Simulation summary

## a-ZrO$_{2}$ gate dielectric on AlGaAs$_{2}$
dielectric-dependent PBE0 results
remark: a learned potential made the glass; this method failed its lab check
theoretical energy gap of the insulator: 5.448 eV

## La/AlP (110) Schottky junction
r2SCAN with HSE06 band edges results
remark: this method failed a lab check: a barrier's change between two contacts on one III–V crystal; this method failed a lab check: a barrier's change between two nitrides or other such compounds on Si or Ge
Schottky barrier to the conduction band: 0.56 eV
Schottky barrier to the valence band: 1.69 eV